According to PBE, As$_3$Na$_{11}$Zn$_4$ (P$\bar{6}$m2) has a V/N of 25.3 Å³ per atom.

At the r²SCAN level, BCuS$_3$Zn (Cc) shows a formation energy of -0.59 eV/atom.